DFT results

Crystal  Space group  Case  Functional  Remark  Result
the reaction Ru(PF3)* → Ru* + PF3* on Ru(0001) precovered with 5.9 CO per nm²  -  1.02 nm² cell  rev-vdW-DF2  this method missed its lab check on clean surfaces' barriers  barrier height from the adsorbed reactant to the transition state 0.31 eV; reverse activation barrier from the separately adsorbed products 0.36 eV
O2 adsorbed on amorphous SiO2 with 2.1 OSiMe3 and 2.1 OH per nm²  -  coverage 0.69 per nm², reacted: CH3O2 (with CH3 from the surface, on Si)  HSE06-D3//r²SCAN+rVV10  not checked against measurements; one small patch, and a learned potential made the glass; the surface is metastable, as it has a lower form; other products may be lower  energy change on reactive adsorption of the gas-phase molecule (negative if exothermic) -1.67 eV
LaPd2Si2  I4/mmm  (111) surface orientation, [1-10] transport direction, no grain boundaries, purely diffuse surface scattering  r²SCAN + a Boltzmann size-effect model  not checked against measurements; its bulk resistivity comes from a calculation that missed its lab check  295 K resistivity of a 5 nm-thick film 38.4 uOhm cm; 295 K resistivity of a 10 nm-thick film 31.7 uOhm cm; 295 K resistivity of a 20 nm-thick film 28.2 uOhm cm
gas-phase reaction SiF3(acac) → SiF2(acac) + F  -  acac: acetylacetonato  ωB97M-V//PBE0-D3(BJ)  -  BDE_298 492.5 kJ/mol; Gibbs free energy of reaction at 298 K and 1 bar 453 kJ/mol; Gibbs free energy of reaction at 500 K and 1 bar 424 kJ/mol; Gibbs free energy of reaction at 700 K and 1 bar 395 kJ/mol
gas-phase insertion pathway from CrO2Cl2 + SiH2 to CrO2(SiH2Cl)Cl  -  -  collision theory for hard spheres 5 Å across  not checked against measurements; no saddle was found, and the real rate may be far lower; one step's saddle wasn't found in DFT; may be far slower at low pressure  upper limit to log₁₀ k at 100 °C (high-pressure limit, k in cm³ molecule⁻¹ s⁻¹) -9.4; upper limit to log₁₀ k at 200 °C (high-pressure limit, k in cm³ molecule⁻¹ s⁻¹) -9.3; upper limit to log₁₀ k at 300 °C (high-pressure limit, k in cm³ molecule⁻¹ s⁻¹) -9.3; upper limit to log₁₀ k at 400 °C (high-pressure limit, k in cm³ molecule⁻¹ s⁻¹) -9.2
sandwich of non-crystalline Al2O3 between tungsten (110) slabs enriched in oxygen by 6.2 atoms per nm²  -  added Cl atom (bonded to 2 W at 2.38 to 2.41 Å and 1 Al at 2.55 Å; 1.8 Å into the amorphous Al2O3 from the electrode's outer plane) at Cl on O's site (1.8 Å into the amorphous Al2O3 from the electrode's outer plane) in a stack  LAK ΔSCF on r²SCAN geometries  atoms' shifts narrowly missed their lab check; one small model of the interface; the stack has a lower, rebuilt form; includes a wider rearrangement of the stack; atoms move off their sites; the oxide's binding energies are probably too high  Cl 2p3/2 binding energy relative to the Fermi level, calibrated to one measured line 199.67 eV
bare Cu(111)  -  reaction HfCl4 → HfCl3* + Cl* at a full inhibitor layer of diethyl sulfide (bound by Et2S → C4H9S* + ½ H2; 2.7 per nm²), 1.48 nm² cell  rev-vdW-DF2//r²SCAN+rVV10  not checked against measurements; a higher saddle may lie on the way; the inhibitors move aside, over an unknown barrier  energy of the transition state with respect to the separated reactants -0.38 eV; transition-state energy relative to the adsorbed state 0.33 eV; TS energy on the inhibited surface relative to that on the uninhibited surface, each at its best site 0.26 eV
gaseous YCl3(NH3)  -  name: amminetrichloroyttrium  ωB97M-V//ωB97X-D3(BJ)  -  Cl 3p contribution to the hole orbital after ionisation without geometry relaxation 100 %; root-mean-square radius of the orbital emptied on vertical ionisation 2.6 angstrom
HfO2(-111) (monoclinic, hydroxylated, 2.3 terminal OH nm⁻² + 2.3 bridging OH nm⁻²)  -  surface Hf atom (bonded to 6 O, and to F of the adsorbate; 1.9 Å below the adsorbate-free surface's top heavy atom) beside intact adsorbed CF4, surface concentration Γ = 0.76 nm⁻²  r²SCAN ΔSCF on r²SCAN+rVV10 geometries  its lab check passed, but had no case like this; less sure for a transition metal in a compound  Hf 4f7/2 binding energy shift relative to the substrate peak 0.21 eV; initial-state contribution to the Hf 4f7/2 core-level shift relative to the substrate peak 0.13 eV; final-state component of the Hf 4f7/2 CLS (referenced to the substrate line) 0.08 eV
ZnEt2 adsorbed on diamond(100)-(2×1), with one H on each dimer atom  -  coverage 0.99 per nm², intact  RPBE-D3//r²SCAN+rVV10  not checked against measurements  adsorption energy E_ads (negative = exothermic) -0.54 eV
the gas-phase ion-pair formation e⁻ + TeCl(NEtMe) → TeCl⁻ + NEtMe⁺ (rearranged) + e⁻  -  -  PBE0-D3(BJ)//ωB97X-D3(BJ)  not checked against measurements  thermodynamic threshold energy at 0 K 4.91 eV
r-TiO2 (rutile phase)  -  (101) film at 0% biaxial strain, space group I212121, the ideal rutile cell's axes, single domain at 0 K and fixed strain  PBEsol  the same calculation in r2SCAN+rVV10 missed its lab check; functionals disagree over twofold along one direction; its symmetry isn't settled; undoped rutile TiO2 comes out much too soft  average total (electronic + ionic) dielectric constant 483; static dielectric constant εs normal to the film plane 700; static relative permittivity along the a axis 288; static εr along b 290; static permittivity εc 870